CdBeNCl in No. 156; DFT-PBEsol; enthalpy of formation -0.32 eV atom⁻¹
Au4NCl in No. 119; DFT-r2SCAN; enthalpy of formation 0.55 eV atom⁻¹
CuHgBa2O4 in No. 123; optB88-vdW (remark: doubtful: it includes the strain energy of another functional's geometry); enthalpy of formation -2.03 eV atom⁻¹
rock-salt carborundum; revTPSS (remark: doubtful: it includes the strain energy of another functional's geometry); enthalpy of formation 0.26 eV atom⁻¹ [observed: SiC (phase not stated): formation enthalpy -65.3 kJ/mol (298 K, marked uncertain)]
Ge2Au2Te5 in No. 164, ordering with P-3m1 symmetry, 0% of pairs unlike; PET-OMat-S (machine-learned potential) (remark: doubtful: it includes the strain energy of another functional's geometry); enthalpy of formation -0.06 eV atom⁻¹
ordered Sn0.5Ge0.25Si0.25 in No. 11; DFT (LDA); enthalpy of formation 0.07 eV atom⁻¹
BiBaLi in No. 189; SevenNet-0 (machine-learned potential); enthalpy of formation -0.81 eV atom⁻¹
MnKRbF4 in No. 107; DFT-PBEsol; enthalpy of formation -2.53 eV atom⁻¹